[ωB97M-V/SMD//B3LYP-D4] In–As bond oxidation in In(OH)2(H2O)-AsH2 (InAs cluster model) by aqueous H2O2, 1 further explicit water, etchant at 1 mol/L, multistep oxidation (remark: this method missed its lab check; probably too high, as this functional overestimates saddles with a long O-O bond; the metal has fewer neighbors than in many solids, so may react far more easily than its film; the metal may hold too few waters; ωB97M-V's barriers on metals are below measured ones): Gibbs energy barrier at 25 °C (largest rise from the reactants or any minimum reached first) = 120.3 kJ/mol, log10 of the Eyring rate per bond in s⁻¹ (25 °C, 1 mol/L of etchant) = -8.3
[ωB97M-V/C-PCM//B3LYP-D4] F⁻-assisted H2O2 oxidation of the Si–H bond in Si(OH)3-H in water, 3 further explicit waters, etchant at 1 mol/L, its parts already together, multistep oxidation (remark: this method missed its lab check; probably too high, as this functional overestimates saddles with a long O-O bond): Gibbs energy barrier at 25 °C (largest rise from the reactants or any minimum reached first) = 96.0 kJ/mol, log10 of the Eyring rate per bond in s⁻¹ (25 °C, 1 mol/L of preassociated etchant) = -4.0